DFT results

When the reaction Hf(NMe2)4 → HfC8H24N4(H)* (in which the surface's O-H bond parts, with what it took from the surface in brackets; Hf(NMe2)4 = tetrakis(dimethylamido)hafnium) at a full inhibitor layer of 1,2-ethanedithiol (bound by ethanedithiol + OH* → C2H5S2* + H2O; 3.3 per nm²), less one molecule per cell, on amorphous HfO2 with 6.7 OH per nm² (1.19 nm² cell, gas at 10 Pa) is calculated with transition-state theory on HSE06-D3(BJ)//r²SCAN+rVV10 (remark: not checked against measurements; from a constrained structure, not a true saddle; one patch of a glass that a learned potential made; the product can fall back, so it assumes a further step that takes 1 s; with estimated vibrations), the log10 of the net rate per site in s⁻¹, ignoring competing reactions (150 °C) is -0.8, the log10 of the net rate per site in s⁻¹, ignoring competing reactions (250 °C) is -4.7 and the log10 of the net rate per site in s⁻¹, ignoring competing reactions (350 °C) is -7.3.